Simulation summary

amorphous In-Ga-Zn oxide (In:Ga:Zn = 2:1:1), In atom (bonded to 6 O at 2.14 to 2.28 Å), defect-free, quenched sample 8
functional: LAK on r2SCAN geometries
remark: such values missed their lab check, which had only other elements; a learned potential made the glass
¹¹⁵In quadrupolar coupling constant C_Q: -139 MHz

an O vacancy holding one H in amorphous InGaZnO4 of low density (5.53 g/cm³), mean over sites
functional: HSE06 + transition-state theory with r2SCAN prefactors
remark: a learned potential made the glass; not checked against measurements
log10 of the hop rate (s⁻¹) for the lowest-barrier H jump between metal atoms, charge state +1, 100 °C: -4.9
log10 of the hop rate (s⁻¹) for the lowest-barrier H jump between metal atoms, charge state +1, 250 °C: 0.4
log10 of the hop rate (s⁻¹) for the lowest-barrier H jump between metal atoms, charge state +1, 400 °C: 3.3

dissociation of adsorbed SiI2N(C(CH3)(NCH(CH3)2))(CH(CH3)2) into adsorbed iPr-amd and adsorbed SiI2 on Co/Si-terminated CoSi2(110), iPr-amd: N,N'-diisopropylacetamidinate
functional: optB88-vdW//rev-vdW-DF2
remark: not checked against measurements; an adsorbate has partly split
reaction energy with each species adsorbed separately: -0.31 eV

amorphous oxide with a metal composition of In:Ga:Zn = 1:1:2, O atom (bonded to 2 In and 2 Zn; 3.10 Å from the defect) at an O vacancy holding two H (charge +2; as one H on metal and a hydroxyl; the missing O was bonded to 2 In and 2 Zn; nearest metals Zn at 1.9 Å, In at 2.2 Å, In at 2.5 Å, Zn at 2.6 Å and Ga at 3.3 Å)
functional: r²SCAN
remark: such values missed their lab check; a learned potential made the glass
¹⁷O C_Q: 2.26 MHz
electric-field-gradient (EFG) asymmetry η: 0.83

interstitially incorporated Zn in amorphous WO3, charge state q = +2, lowest-energy site per supercell, averaged over supercells
functional: r²SCAN
remark: this method missed its lab check; a learned potential made the glass
distance from Zn to its nearest neighbor: 1.92 Å

amorphous In-Ga-O with In:Ga = 2:1, O atom (bonded to 3 In; 3.29 Å from the defect) at an O vacancy (charge 0; the missing O was bonded to 3 In; nearest metals In at 1.6 Å, In at 1.9 Å, In at 2.3 Å, In at 3.3 Å and In at 3.5 Å)
functional: r²SCAN
remark: such values missed their lab check; a learned potential made the glass; the sign means little, as η is near 1
¹⁷O C_Q: -3.48 MHz
electric-field-gradient (EFG) asymmetry η: 0.97

gaseous RuOCl4, name: tetrachlorooxoruthenium
functional: binary-encounter-Bethe (BEB) theory on G0W0 levels//ωB97X-D3(BJ)
remark: not checked against measurements
maximum total electron-impact ionization cross section: 19.7 Å²
electron energy at which the ionization cross section peaks: 74 eV

CCCHC(O)CO adsorbed on the Rh(100) surface
functional: r2SCAN+rVV10//rev-vdW-DF2
remark: the same calculation in rev-vdW-DF2 missed its lab check
formation energy relative to CH4(g), H2O(g) and H2(g): 6.99 eV

reaction Si2Cl6* → 2 SiCl3* on Si-terminated IrSi(011) (axes b < a < c) precovered with 7.6 Si per nm², cell cross-section 1.57 nm^2
functional: RPBE//rev-vdW-DF2
remark: only an estimate, as no saddle converged; the reactant is unbound in this method, so this means little
forward barrier E_a,fwd, referenced to the adsorbed reactant: 1.36 eV

diamond cubic Si (Fd-3m), Cl on Si's site, charge 0, spin 1/2, about C1 symmetry, nucleus: Si with 4 Si at 2.35 to 2.36 Å, 6.82 Å from the atom with the most spin
functional: r2SCAN on HSE06 geometries
remark: may be spin-contaminated
Voronoi spin population of the atom: 0.031 electrons

surface reaction NO(ads) → N(ads) + O(ads) on Si/Ti-terminated Ti5Si3(0001)
functional: harmonic transition-state theory on r2SCAN+rVV10//rev-vdW-DF2
remark: the same calculation in rev-vdW-DF2 missed its lab check on barriers; run without spin, with rev-vdW-DF2's change with spin added; the program warned about an electronic state; an adsorbed atom has sunk below the surface
log10 of the site-normalized backward rate constant in s⁻¹ at unit coverages, 300 °C: -47.3

MgO, point defect Ge_Mg, N↑ − N↓ equivalent to 1 μB at q = +1 and 0 μB at q = 0
functional: DD-r2SCAN
remark: one charge is never the lowest (negative U)
ΔQ (+1/0): 1.92 amu^½ Å
largest atomic displacement between the +1 and 0 charge states: 0.21 Å

niobium-doped In2O3 (Ia-3) containing 4.8×10²⁰ cm⁻³ of substitutional Nb_In (1.56% of that sublattice), neutral impurity under periodic boundary conditions, site surrounded by 6 O, site-symmetry group 2, cell held at the undoped r2SCAN lattice, without spin-orbit coupling
functional: r²SCAN
remark: not checked against measurements
average energy of the second-lowest Nb d state in the conduction band above the valence-band edge: 4.23 eV
lowest energy of the second-lowest Nb d-like level lying in the conduction band, measured from the valence-band maximum: 3.92 eV
highest energy of the second Nb d-like level from the bottom in the conduction band above the top of the valence band: 4.40 eV
occupation of the second-lowest Nb d level in the conduction band: 0.0 %
Nb character of the second-lowest Nb d resonance in the conduction band: 46 %

uncovered amorphous Al2O3 surface, one impact of a neutral 35 eV Ar atom, normal incidence, aim offset 0.1 Å from the highest Al atom, miss distances 0.10 Å from Al 0.5 Å under the top and 1.69 Å from O at the top, slab 0 K
functional: PBEsol on r2SCAN geometries
remark: not checked against measurements; one trajectory, not a mean; a learned potential made the glass
net energy change of the relaxed slab plus any departed species at rest, relative to the pristine slab and the free projectile: 0.21 eV

α-cristobalite SiO2(101) surface with 2.4 OSi(CH3)3 and 2.4 OH groups per nm², Hf atom (in a molecule with no bond to the surface; bonded to O and 11 C) of intact adsorbed Hf(MeCp)2Me(OMe), at a coverage of 0.61/nm²
functional: r2SCAN ΔSCF on r2SCAN+rVV10 geometries
remark: not checked against measurements; one of several forms of this termination; less sure for a transition metal in a compound
core-level Hf 4f7/2 binding-energy shift (relative to Hf bonded to O and 11 C in gaseous Hf(MeCp)2Me(OMe)): -0.72 eV
initial-state part of the Hf 4f7/2 shift (relative to Hf bonded to O and 11 C in gaseous Hf(MeCp)2Me(OMe)): -0.14 eV
final-state (screening) part of the Hf 4f7/2 shift (relative to Hf bonded to O and 11 C in gaseous Hf(MeCp)2Me(OMe)): -0.58 eV

Si0.5Ge0.5(100) with each Si–Ge dimer capped by OH at Si and H at Ge, alternating sides along the row, etch step (*Ge)2(*GeH)Si(OH) + H2O(g) + H2O(g) → (*Ge)2Si(OH)2 + *GeH2 + H2O(g) (H2O breaking the Si-Ge dimer bond, with a second H2O as the proton's relay), at the silicon atom that originally has one 1.66 Å Si-O bond and 2.39, 2.39 and 2.46 Å Si-Ge bonds, losing the 2.46 Å bond, 1.22 nm² per cell
functional: RPBE//r2SCAN+rVV10
remark: not checked against measurements; one random arrangement of the alloy
coadsorption energy E_coads of both reactant molecules (negative = bound): -0.56 eV
overall reaction energy (isolated reactants to isolated products): -0.30 eV
E(separated products) − E(separated reactants) at the best site found: -0.35 eV
reaction energy from separated reactants to adsorbed products: -0.32 eV
E_des of the gaseous product: 0.03 eV

HfO2 (Pca21), N on O's site next to N on O's site, in its lowest form at each charge
functional: DD-r2SCAN
remark: the spin is unsure; a doubtful electronic state; not checked against measurements
lowest eigenvalue of the elastic dipole tensor in charge state +2, with the Fermi level at the VBM (positive for lattice expansion): 4.4 eV
intermediate principal component of the defect elastic dipole in charge state +2, Fermi energy at the valence-band maximum, positive for a defect that expands the host: 8.8 eV
maximum eigenvalue of the elastic dipole tensor P_ij for q = +2 and E_F = E_VBM (positive = expansive): 17.5 eV

magnesium-doped wurtzite ZnS (41.7% of cation sites), stress-free, Zn28Mg20S48 SQS supercell, one configuration
functional: DFT-LDA
remark: the same calculation in HSE06 missed its lab check
theoretical bandgap energy (counting any defect levels): 2.6 eV

amorphous In-Ga-Zn oxide (In:Ga:Zn = 5:1:3), In atom (neighbours O at 2.07, 2.09, 2.11, 2.20 and 2.23 Å; nearest metal In at 3.21 Å; 5.32 Å from the defect) at an O vacancy holding one H (charge 0; as H on metal; the missing O was bonded to 2 In and 2 Zn; nearest metals Zn at 2.0 Å, In at 2.1 Å, In at 2.1 Å, Zn at 3.2 Å and Zn at 3.5 Å)
functional: HSE06 on r2SCAN geometries
remark: not checked against measurements; a learned potential made the glass; it may ionize in a larger cell; this method's Ga and In couplings were 30 to 70% too small in two measured radicals; the isotropic part lacks core polarization; this form is never the stable one in HSE06
isotropic hyperfine parameter a for In-115: 84.8 MHz
smallest-magnitude principal value of the ¹¹⁵In hyperfine tensor: 82.2 MHz
intermediate-magnitude principal value of the ¹¹⁵In hyperfine tensor: 82.4 MHz
¹¹⁵In hyperfine interaction along the principal axis of strongest coupling: 89.8 MHz

GaP, point defect Pt_Ga, charge -2, spin 1/2, about Cs symmetry, nucleus: P with 4 Ga at 2.35 to 2.38 Å, 5.88 Å from the atom with the most spin
functional: DD-PBE0 on HSE06 geometries
remark: the isotropic part lacks core polarization
A_iso(³¹P): 38.0 MHz
³¹P anisotropic hyperfine coupling constant b (A∥ = a + 2b): 4.16 MHz

dissociation of adsorbed Ni(CH2CHCH2)2 into adsorbed Ni(CH2CHCH2)(CH2CHCH) and H on Ni/Si-terminated NiSi(111) with 7.8 preadsorbed Ni atoms per nm², cell cross-section 1.16 nm^2
functional: harmonic transition-state theory on RPBE//rev-vdW-DF2
remark: an adsorbed state may be short-lived; the barrier may be far too high, as the path may not begin at the reactant's lowest pose; a lower path, on which other bonds change too, may exist; may be too fast, as any rise to the separated fragments isn't counted
200 °C forward rate constant, log10(k/s⁻¹): 0.2
300 °C forward rate constant, log10(k/s⁻¹): 2.4
400 °C forward rate constant, log10(k/s⁻¹): 3.9

HfZrO4 (Pc, no. 7), (Al_Hf–Ga_Hf) defect complex, polar orthorhombic phase, Hf and Zr in alternate (001) planes, charge -1, spin 1/2, about C1 symmetry, nucleus: O with 1 Al at 1.85 Å and 1 Zr at 2.22 Å, with the most spin
functional: r2SCAN on HSE06 geometries
remark: this charge is never the stable one
nuclear quadrupole coupling constant of ¹⁷O: -11.1 MHz
Voronoi spin population of the atom: 0.683 electrons

4H-SiC, (Cl_C–P_Si) defect complex, 4H polytype, charge 0, Cs symmetry, local vibrational mode: the 2nd highest of 3, mostly of atoms other than the defect's P, in a phonon gap
functional: r²SCAN
remark: its lab check passed, but had no case like this
isotopic shift Δω in the harmonic approximation (¹³C relative to ¹²C at a site 1.81 Å from the P of the defect): -17.4 cm-1

one adsorbed zinc atom at a step with a triangular microfacet (B type) on the (111) surface of iridium
functional: transition-state theory on r2SCAN+rVV10
remark: this method missed its lab check on barriers; the program warned about an electronic state
edge-diffusion jump rate per path along the base of the step at 25 °C: 1.6e+07 s⁻¹
edge-diffusion jump rate per path along the base of the step at 100 °C: 1.7e+08 s⁻¹
edge-diffusion jump rate per path along the base of the step at 250 °C: 2.5e+09 s⁻¹
edge-diffusion jump rate per path along the base of the step at 400 °C: 1.1e+10 s⁻¹